Computed values

melt-quenched amorphous InGaZnO4 (quench rate 270 K/ps), 10 non-hydroxyl O atoms (those within 4 Å of the defect) at interstitial H (charge +1; as a hydroxyl; nearest metals Ga at 2.4 Å, Zn at 2.4 Å, Zn at 2.6 Å, Zn at 2.9 Å and Zn at 3.2 Å) | r²SCAN (remark: not checked against measurements; a learned potential made the glass; without the cell's charged background, about 0.2 eV higher per unit of positive charge) | average O 1s XPS binding-energy shift (initial-state approximation, referenced to the same atoms without the defect): 0.12 eV